Calculations on Fr4K2ICl5 (P-3m1) (at 6 GPa) with SCAN+rVV10 (remark: doubtful) yield a mean electron mass of 0.40 electron masses. Calculations on Sr2ZnO2Cl2 (C2/m) with rev-vdW-DF2 yield a mean electron mass of 0.42 electron masses. With r²SCAN+D3(BJ), we obtain for rhombohedral CAl₄Br₆O (R3m, no. 160) a mean electron mass of 0.88 electron masses. Calculations on tetragonal La₂Sb₂O₄I₃Br (I4mm, no. 107) with r²SCAN+D3(BJ) yield a mean electron mass of 0.27 electron masses. Calculations on rhombohedral CaTlInPbCl₆ (R3, no. 146) with r2SCAN meta-GGA yield a mean electron mass of 1.21 electron masses. Calculations on monoclinic C₆H₂I₄ (P2₁/c, no. 14) with rVV10 (remark: doubtful) yield a mean electron mass of 1.23 electron masses. With r²SCAN+D4, we obtain for CCl3F3Si (C2/m) a mean electron mass of 2.10 electron masses. Calculations on monoclinic Sn₂SeTe (Cm, no. 8) with rev-vdW-DF2 (remark: doubtful: the gap is so narrow that the bands may be inverted) yield a mean electron mass of 0.17 electron masses.